First-principles data

bare W(100) slab, one impact of a neutral 15 eV He atom, incidence: normal, impact parameters: 0.55 Å (first-layer W) and 1.49 Å (W, 1.5 Å deep), slab temperature: 0 K, depth origin: topmost host atom, positive downward by r2SCAN molecular dynamics (remark: one trajectory, not a mean) -> depth of the projectile at t = 0.5 fs -3.47 Å, depth of the projectile at t = 2.9 fs -2.82 Å, depth of the projectile at t = 5.3 fs -2.17 Å, depth of the projectile at t = 7.8 fs -1.52 Å, depth of the projectile at t = 11 fs -0.92 Å, depth of the projectile at t = 11.5 fs -0.92 Å
graphite(0001), one impact of a neutral 5 eV Ar atom, incident at 45° from the normal, on a line that passes 2.00 Å from C at the top and 1.01 Å from C at the top, slab at 0 K, depths below the host's highest atom, negative above it by r2SCAN molecular dynamics (remark: one trajectory, not a mean) -> depth of the projectile at t = 80.6 fs -2.21 Å, depth of the projectile at t = 98.8 fs -2.53 Å, depth of the projectile at t = 117 fs -2.88 Å, depth of the projectile at t = 135.2 fs -3.24 Å, depth of the projectile at t = 153.3 fs -3.60 Å
bare Mo(110) slab, one impact of a neutral 5 eV H atom, normal incidence, aimed 0.1 Å from the topmost Mo atom, impact parameters 0.10 Å to top-layer Mo and 1.47 Å to Mo lying 2.1 Å below the top, slab temperature 0 K, depth measured from the topmost host atom (negative above it) by r2SCAN molecular dynamics (remark: one trajectory, not a mean; leaves out the loss to the electrons, which may be larger) -> depth of the projectile at t = 10.5 fs -2.46 Å
uncovered (-111) face of HfO2 in the monoclinic phase, one impact of a neutral 25 eV H atom, normally incident, aimed 0.80 Å from O at depth 1.2 Å and 1.59 Å from Hf at depth 1.2 Å, substrate temperature 0 K, depths relative to the highest substrate atom, negative above it by r2SCAN molecular dynamics (remark: the slab is thin for this impact; one trajectory, not a mean) -> depth of the projectile at t = 5.7 fs 1.61 Å, depth of the projectile at t = 6.7 fs 2.23 Å, depth of the projectile at t = 13.3 fs 6.55 Å, depth of the projectile at t = 16 fs 8.15 Å, depth of the projectile at t = 19.3 fs 9.47 Å, depth of the projectile at t = 25 fs 11.76 Å
bare Pt(111) slab, one impact of a neutral 14.3 eV Xe atom, angle to normal: 45°, impact parameters: 1.84 Å and 1.91 Å (two top-layer Pt atoms), slab temperature: 0 K, depth origin: topmost host atom, positive downward by r2SCAN molecular dynamics (remark: one trajectory, not a mean) -> depth of the projectile at t = 90.2 fs -1.66 Å, depth of the projectile at t = 108.2 fs -1.54 Å, depth of the projectile at t = 116.3 fs -1.56 Å, depth of the projectile at t = 129.3 fs -1.73 Å, depth of the projectile at t = 170.5 fs -2.58 Å, depth of the projectile at t = 210.8 fs -3.48 Å
clean Si(100)-p(2×2) with buckled dimers, one impact of a neutral 50 eV Ar atom, incident at 75° from the normal, on a line that passes 1.56 Å from Si at the top and 1.55 Å from Si 0.7 Å below the top, slab at 0 K, depths below the host's highest atom, negative above it by r2SCAN molecular dynamics (remark: one trajectory, not a mean) -> depth of the projectile at t = 25.9 fs -2.05 Å, depth of the projectile at t = 30.1 fs -1.88 Å, depth of the projectile at t = 38.8 fs -1.60 Å, depth of the projectile at t = 52 fs -1.41 Å, depth of the projectile at t = 79.2 fs -1.62 Å, depth of the projectile at t = 106.1 fs -2.37 Å